Computed values

When CH₃O(a) → HCHO(a) + H(a) on the Ir(211) facet is calculated with rev-vdW-DF2 (remark: not checked against measurements), the reaction energy with each species adsorbed separately is -0.49 eV. We ran ωB97X-D3(BJ) on gaseous TeHEt (name: ethylhydridotellurium) and found that its r(Te-H) (center to ligand) is 1.652 Å, its r(Te-C) (center to ligand) is 2.138 Å and its carbon–tellurium–hydrogen angle is 94 degrees. When gadolinium substituting for titanium (Gd_Ti) in rutile (titanium dioxide) (each chemical potential set to the energy per atom of the pure element) is calculated with rev-vdW-DF2 with HSE06 band edges (remark: the guest's 4f shell is frozen; not checked against measurements), the formation energy (EF = Eg/2) is 1.31 eV and the energetically most favorable charge state, Fermi level halfway between VBM and CBM is -1 e. When a Ga atom (neighbours O at 1.80, 1.81, 1.84 and 1.95 Å; nearest metal Zn at 3.06 Å; 2.32 Å from the defect) at interstitial H (charge +1; as a hydroxyl; nearest metals Ga at 2.3 Å, Zn at 2.6 Å, Zn at 2.9 Å, Zn at 3.6 Å and Zn at 3.6 Å) in a-InGaZnO₄ (low density, 5.53 g/cc) is calculated with r²SCAN ΔSCF (remark: not checked against measurements; a learned potential made the glass; includes a lasting rearrangement of the glass; without the cell's charged background, about 0.2 eV higher per unit of positive charge), the core-electron binding energy shift ΔCEBE of Ga 2p from the Ga mean in the defect-free film is -0.06 eV. When the gas-phase protolysis AlH(CH3)2 + CH3OH → Al(CH3O)(CH3)2 + H2 is calculated with r²SCAN-D4//ωB97X-D3(BJ), the ΔrH(298 K) is -139.4 kJ/mol. When bis(ethylcyclopentadienyl)ruthenium adsorbed on a full inhibitor layer of butanethiol (bound by BuSH → C4H9* + S* + ½ H2; 2.7 per nm²) on bare W(110) slab (1.48 nm² periodic slab model) is calculated with optB88-vdW//r²SCAN+rVV10 (remark: not checked against measurements), the molecular ΔE_ads (negative for binding) is -1.12 eV. When one Ag atom on substrate-free monolayer 1H-MoSe₂ with an isolated O_Se point defect in the top Se sublayer (at the energy maximum along the penetration reaction coordinate) is calculated with r²SCAN+rVV10, the sheet distortion energy (E_dist) is 5.62 eV. We ran RPBE on r²SCAN geometries on one impact of a neutral 50 eV Ar atom on bare silicon (100) with p(2×2) dimer buckling (impact along the surface normal, target point offset 0.1 Å from the highest Si, initial lateral distances 0.10 Å to top Si and 1.82 Å to subsurface Si (1.4 Å deep), substrate temperature 0 K, at the time of maximum force on the incident particle) (remark: not checked against measurements; one trajectory, not a mean) and found that its potential energy relative to the slab at rest and the projectile at infinity is 20.61 eV. We ran r²SCAN on a rhodium interstitial defect (Rhᵢ) in monoclinic hafnium oxide (μ_tot(q = +2) = 1 μB, μ_tot(q = +1) = 0 μB) (remark: the host also self-traps holes; such values missed their lab check) and found that its spectral width of the emission at T = 0 K (h⁺ capture, initial q = +1) is 0.46 eV. We ran PBE0-D3(BJ) on gaseous [ScCl3]2 and found that its magnitude of the dipole moment is 0.01 D, its E(HOMO) is -9.41 eV, its theoretical HOMO-LUMO energy gap is 5.99 eV, its zero-point vibrational energy (ZPVE) is 22.5 kJ/mol, its S° at T = 298 K is 488 J/(mol K) and its harmonic IR peak position of the most intense band is 483 cm^-1. We ran ωB97X-D3(BJ) on gaseous ZnCl2⁺ (doublet, cation of: zinc dichloride) and found that its Zn Hirshfeld charge is 0.73 e, its lowest net atomic charge on Cl from Hirshfeld population analysis is -0.11 e, its most positive stockholder (Hirshfeld) charge of any Cl atom is 0.39 e, its integrated spin density on the Zn atom (Hirshfeld partitioning) is 0.02, its minimum stockholder (Hirshfeld) spin population at an individual Cl atom is 0.04 and its highest Hirshfeld spin population among the chlorine atoms is 0.94. When oxygen vacancy in 2:1:3 amorphous In-Ga-Zn oxide (In:Ga:Zn cation ratio) (simulation cell of 162 atoms, sample ID 2, Fermi level at the conduction band bottom, energies vs. ½O₂) is calculated with DD-PBE0 (remark: a learned potential made the glass; not checked against measurements), the formation energy at the most stable site in charge state +2 is 2.48 eV and the formation energy at the most stable site in charge state 0 is 2.57 eV. We ran ωB97X-D3(BJ) on gaseous Ti(NMe2)(OH)⁺ (doublet, cation of: (dimethylamido)(hydroxo)titanium) and found that its r(Ti-N) is 1.817 Å, its r(Ti-O) is 1.761 Å and its nitrogen–titanium–oxygen angle is 125 degrees. We ran GGA-PBEsol on rock-salt AlN co-doped with 4.17 at.% Zn and 4.17 at.% Ti (cation basis) (fully relaxed, single Al₄₄Zn₂Ti₂N₄₈ SQS) (remark: not checked against measurements) and found that its cell length a is 4.068 Å. We ran rev-vdW-DF2 on diffusion of the Si self-interstitial along the coincidence interface of tetragonal MoSi2(110) with two sheets of graphene (4:13 interface supercell, layers twisted by 13.9°, graphene lattice strained 2.1% and 1.8%) (remark: the same calculation in r2SCAN missed its lab check; an idealized interface) and found that its migration barrier Em, [1̄11] direction is 0.89 eV, its activation energy for in-plane migration normal to [1̄11] is 0.89 eV, its lowest activation energy for migration along the boundary minus that in the bulk is 0.51 eV and its migration barrier in the easiest direction minus the bulk's, plus the segregation energy is -4.00 eV. We ran r²SCAN ΔSCF on HSE06 geometries on an O atom (bonded to 3 Si at 1.77 to 1.91 Å; 1.8 Å from the defect's centre; 3.1 Å into the amorphous SiO2 from the interface) at a Si dangling bond (backed by three O) (charge +1; 3.2 Å into the amorphous SiO2 from the interface) in a stack of SiO₂/Si(110) (model 2) (remark: atoms' shifts narrowly missed their lab check; one small model of the interface) and found that its O 1s chemical shift from the average binding energy in the bulk-like region of the amorphous SiO₂ in the absence of the defect is 2.16 eV. We ran RPBE on Ge (germanium) [Fd3̄m, #227] (under [211] uniaxial tensile stress) (remark: the same calculation in r2SCAN missed its lab check) and found that its theoretical tensile strength, taken at the first true-stress peak is 10.9 GPa. When a Ga atom (bonded to 4 O; 2.64 Å from the defect) at an O vacancy holding two H (charge 0; as two H on metals; the missing O was bonded to 3 In and 1 Ga; nearest metals Ga at 1.9 Å, In at 2.2 Å, In at 2.3 Å, In at 2.5 Å and In at 3.4 Å) in amorphous indium gallium oxide with an atomic In:Ga ratio of 2:1 is calculated with r²SCAN (remark: such values missed their lab check; a learned potential made the glass; the sign means little, as η is near 1), the ⁷¹Ga quadrupole coupling constant (C_Q) is 17.4 MHz and the quadrupole asymmetry parameter η is 1. We ran DD-PBE0 on HSE06 geometries on titanium substituting for zirconium (Ti_Zr) in monoclinic zirconia (charge +1, spin 1/2, about C1 symmetry, nucleus: Ti with 7 O at 1.86 to 2.29 Å, part of the defect, 2.07 Å from the atom with the most spin) (remark: transition-metal guests' couplings missed their lab check; a lower, rearranged state exists; much of the isotropic part may be the PAW potential's error; the orbital term is left out, and may be large) and found that its ⁴⁷Ti isotropic hyperfine coupling constant is 3.08 MHz. When Fe on Ga's site in beta-Ga2O3 [C2/m] (charge 0, spin 5/2, on the Ga site with 6 O at a mean 2.00 Å, about Cs symmetry, nucleus: O with 3 Ga at 1.86 to 2.07 Å and 1 Fe at 2.12 Å, 2.12 Å from the atom with the most spin, mean of 2 alike) is calculated with HSE, the atomic p spin population ρp (PAW sphere) is 0.056 electrons. When the reaction Si2H6(g) → SiH3* + SiH3* (dissociative adsorption; SiH3 goes to the In atom and SiH3 to the P atom) at two top atoms that surface each other across a trough (bare In and bare P) on clean InP(110) surface (computational cell spanning 1.47 nm^2) is calculated with transition-state theory on RPBE//r²SCAN+rVV10 (remark: r2SCAN+rVV10 missed its lab check on barriers), the log10 of the reaction rate per free site (s⁻¹) from the gas phase at 1 Torr and 400 °C is -7.5, the log10 of the reaction rate per free site (s⁻¹) from the gas phase at 1 Torr and 550 °C is -5.8 and the log10 of the reaction rate per free site (s⁻¹) from the gas phase at 1 Torr and 700 °C is -4.6. When loss of one H atom from adsorbed SiH₂OCH(CH₃)₂ to the surface, forming SiHOCH(CH₃)₂* and H*, on Si-terminated TiSi₂ (C54) (111) is calculated with rev-vdW-DF2 (remark: this method missed its lab check), the activation barrier relative to the adsorbed reactant is 0.42 eV. We ran ωB97M-V without VV10//ωB97X-D3(BJ) on gaseous GaMe(OEt) (name: ethoxo(methyl)gallium) (remark: not checked against measurements) and found that its mean electronic polarisability at zero frequency is 12.1 Å3. We ran ωB97X-D3(BJ) on gaseous SiH2(NHtBu)⁺ (singlet, cation of: (tert-butylamido)dihydridosilicon) and found that its Si Hirshfeld charge is 0.69 e, its charge from Hirshfeld population analysis on each terminal H bound to the central Si is 0.01 e and its Hirshfeld charge on the tert-butylamido ligand is 0.29 e. We ran HSE06 on r²SCAN geometries on an O atom (bonded to 4 In at 2.15 to 2.26 Å) in amorphous mixed oxide of indium, gallium and zinc in the atomic proportions 10:1:1 (pristine structure from quench run 1) (remark: such values missed their lab check; a learned potential made the glass) and found that its ¹⁷O QCC (C_Q) is 1.90 MHz. When Fd-3m Ge_(1−x)B_x with x = 1.56% (6.8×10²⁰ substitutional B atoms per cm³) (periodic dopants in the neutral charge state, lattice vectors of the r2SCAN-relaxed undoped host) is calculated with r²SCAN, the mean stress-free linear lattice strain is -0.496 % and the fractional lattice constant change divided by dopant number density is -7.25 Å3. When dissociation of adsorbed SiH₂OC(CH₃)(CHC(CH₃)(O)) into adsorbed acetylacetonate (acac) and adsorbed SiH₂ on the Ni/Si-terminated (111) surface of NiSi (acac: acetylacetonate) is calculated with rev-vdW-DF2 (remark: not checked against measurements), the reaction energy with each species adsorbed separately is -0.07 eV. When the hafnium–platinum neutral-atom pair in isolation (energies in the center-of-mass system, collision at zero impact parameter, lowest state found) is calculated with scalar-relativistic LDA (remark: not checked against measurements), the closest-approach distance at 300 eV is 0.985 Å, the closest-approach distance at 1000 eV is 0.762 Å and the closest-approach distance at 3000 eV is 0.580 Å. When ZrO₂ in the polar orthorhombic Pca2_1 structure doped with Ge at 3.12% of cation sites and containing uncompensated O vacancies at 1.56% of O sites (fully relaxed, single Zr₃₁GeO₆₃ SQS) is calculated with HSE (remark: not checked against measurements), the bulk modulus (Voigt–Reuss–Hill average) is 193 GPa and the arithmetic mean of the Voigt and Reuss shear moduli is 102 GPa. We ran r²SCAN-D4/SMD//B3LYP-D4 with no outer waters on the aqueous ligand substitution [TaO(OH)₃(H₂O)₂] + C₄H₆O₄ → [TaO(C₄H₅O₄)(OH)₂(H₂O)₂] + H₂O (ligand, in any protonation state: succinate) (remark: not checked against measurements, and ωB97M-V/SMD's mean absolute error on binding constants is 8.1 log units) and found that its log K at 25 °C is 4.3. When the reaction BOC(CF3)(CHC(CF3)(O))* → hfac* + B* on Ru(0001) (hfac: hexafluoroacetylacetonate) is calculated with rev-vdW-DF2 (remark: not checked against measurements), the reaction energy with each species adsorbed separately is 0.47 eV. We ran r²SCAN on ruthenium substituting for tantalum (Ru_Ta) in TaN (tantalum nitride) [P6̄m2, #187] (remark: not checked against measurements) and found that its solution energy of Ru relative to bulk Ru and bulk Ta is 3.95 eV.